Simulation summary

compound, symmetry, case, theory, remark, result
Au1 Ga1 S2, R-3m, "N substitutional on S, substituted fraction x = 1/14", HSE, -, theoretical widest DOS gap near the Fermi level E_F 1.526 eV; theoretical E_gap (HOMO-LUMO) 0.000 eV
Fe1 Mn3 Ni2(110) surface, P4/mmm, 4.0 Å thin film, HSE, -, E_vac − E_F 3.9 eV
TeBr4, C2/c, "neutral Br vacancy (1-fold site), 30-atom cell", DD-r2SCANH, doubtful, theoretical widest DOS gap near the Fermi level E_F 2.237 eV
Co2 Nb1 Ni1(0001) surface, R-3m, 6.2 Å thin film, GGA-PBEsol, -, density of electronic states g(E) within roughly 0.2 eV on either side of the Fermi level 1.114 states/eV per atom; electron spin polarization in an energy window around E_F -61.08 %; maximum spin magnetic moment on a single atom 0.832 μB
Au3 Cu1 Pd2 Sn6, C2/m, -, PET-OMat-S (machine-learned potential), -, lowest optical-branch frequency at the BZ center (negative for an imaginary mode) 30.33 cm^-1
Ge1 In5(010) surface, Cmmm, 8.2 Å thin film, HSE, -, density of electronic states g(E) within roughly 0.2 eV on either side of the Fermi level 0.383 states/eV per atom
Al1 As1 In5 N5, P1, "neutral missing In atom (site 1 of 5), vs. pure elements, 24 atoms/cell", GGA-PBEsol, "doubtful: a missing or small moment may come from starting with too little spin, or none", formation energy E_f 1.5 eV
Ag1 Sr4(010) surface, Fdd2, 7.5 Å thin film, r²SCAN, -, E_vac − E_F 2.6 eV